First-principles data

r2SCAN on r2SCAN+rVV10 geometries gives a free-standing (001) film of 6 cation layers cut from polar orthorhombic (Pca21) ZrO2 (polar axis c, 1×2 cell, with 3 × (F⁻ added on the positive face and O replaced by F on the negative face) per 53 Å² cell) (remark: not checked against measurements; includes the effect of the field from its faces' net charge) an area-normalized excess energy ΔE/2A (average of both faces, relative to the crystal and free HF and H₂O at 0 K) of 0.402 J/m² and an energy with respect to the bulk monoclinic (P21/c) phase and isolated HF and H₂O molecules at 0 K of 161.6 meV per cation.

r2SCAN+rVV10 predicts that a freestanding (011)-oriented Hf₀.₅Zr₀.₅O₂ thin film 8 cation layers thick, cut from the ferroelectric orthorhombic Pca2_1 phase (polar axis along c, alternating Hf/Zr layers, substitution of 2 Cl for one O, 1 per face per 37 Å² cell, face polarity labels taken from the as-cut slab) (remark: not checked against measurements; the film left that phase as it relaxed, and what it became depends on the search) has an area-normalized excess energy ΔE/2A (average of both faces, relative to the crystal and free HCl and H₂O at 0 K) of 0.880 J/m², an energy with respect to the bulk monoclinic (P21/c) phase and isolated HCl and H₂O molecules at 0 K of 296.1 meV per cation and a vacuum level offset ΔE_vac (positive polar face minus negative polar face) of -0.08 eV.

r2SCAN on r2SCAN+rVV10 geometries gives a free-standing (111) film of 5 cation layers cut from polar orthorhombic (Pca21) HfO2 (polar axis c, with 3 HCl taken up on each face per 45 Å² cell) (remark: not checked against measurements; includes the effect of the field from its faces' net charge) a surface excess energy per unit area relative to the parent crystal and gaseous HCl at 0 K, averaged over both sides of 0.100 J/m², an energy measured from the monoclinic (P21/c) bulk and a reservoir of free HCl at 0 K of 89.6 meV per cation and a total-energy change on adsorption per HCl added to the pristine slab (negative if stabilizing) of -1.310 eV.